First-principles data

Q: What does TASK give for orthorhombic MgSiN2 (No. 33)?
A: The calculated excess of the least direct gap over the band gap in TASK is 0.40 eV.